DFT results

[DFT-r2SCAN] amorphous phase of InGaZnO₄ (270 K/ps quench), O atom (bonded to 2 Ga and 1 Zn; 3.01 Å from the defect) at an O vacancy holding one H (charge -1; as H on metal; the missing O was bonded to 2 In and 1 Ga; nearest metals Zn at 1.7 Å, In at 2.0 Å, In at 2.5 Å, Zn at 3.0 Å and Ga at 3.5 Å) (remark: such values missed their lab check; a learned potential made the glass; it may ionize in a larger cell; metals trap two of the electrons, and in HSE06 such forms are almost never as stable as charge +1; the sign means little, as η is near 1): ¹⁷O quadrupole coupling constant (C_Q) = 3.12 MHz, electric field gradient asymmetry parameter = 0.96